Simulation summary

| Crystal | Symmetry | Functional | Remark | Energy of mixing from Cu2CdGeSTe3 and Ag2CdGeSTe3 in the Cm structure [meV/atom] |
|---|---|---|---|---|
| CuAgCdGeSTe<sub>3</sub> | P1, triclinic | PBEsol+D3(BJ) | doubtful: it includes the strain energy of another functional's geometry | -2.358 |